First-principles data

r2SCANh predicts that ScInN2 (P-4m2) (+1.2% uniaxial strain along [001]) has a computed smallest direct gap of 2.970 eV.